Simulation summary

| crystal | space group | method | magnetic moment per atom [μ_B/atom] |
|---|---|---|---|
| Ti$_{2}$CoPd$_{5}$ | Pmmm | DFT (r2SCAN) | 0.08 |